r2SCAN+rVV10 predicts that the reaction Si4H10(g) → Si2H5* + Si2H5* (dissociative adsorption; the two halves go to facing atoms of two dimer rows) at whichever two nearby dimer atoms give the lowest path (bare Si and bare Si) on clean Si(001) 2×1 (2.36 nm² cell) (remark: a state with two lone dangling bonds may have a lower, spin-polarized form) has a product Si-Si bond distance (shorter of the two bonds formed) of 2.34 Å and a bond length r(Si–Si) in the reaction product (longer of two bonds created) of 2.35 Å.